DFT results

NiCo₃ [R3̄m], biaxially strained by +1.5% in the (0001) plane by GGA-PBEsol -> cell volume per atom 10.6 Å3/atom
PbMg₂Cl₆ [P3̄1m] by r²SCAN -> cell volume per atom 25.1 Å3/atom
Pb₅GeO₈ [P1̄], biaxially strained by +1% in the (001) plane by rev-vdW-DF2 -> cell volume per atom 16.5 Å3/atom
Bi₂SnZn [Pmmn], -2% [001] uniaxial strain by GGA-PBEsol -> cell volume per atom 26.5 Å3/atom